## LaBi$_{4}$AgS$_{8}$ in R3m
GGA-PBEsol results
volume: 28.2 Å^3/atom